DFT results

Within GAM, In<sub>2</sub>ZnCaN<sub>2</sub> in Imma, #74 (remark: doubtful: the cell and its end members may not have kept one structure) is found to have a formation energy referenced to the P4/nmm phases of CaInN and ZnInN of 43.14 meV atom⁻¹.